Calculated properties

| formula | space group | system | functional | remark | result |
|---|---|---|---|---|---|
| orthorhombic Fe3 Mn2 Ni3 Pt4 | Amm2, no. 38 | -3% uniaxial strain along [001] | GGA-PBE | - | volume 13.2 Å³/atom |
| orthorhombic Ga2 N5 Sc3 | Immm, no. 71 | - | GGA-PBEsol | doubtful | mean electronic relative permittivity 9.512 |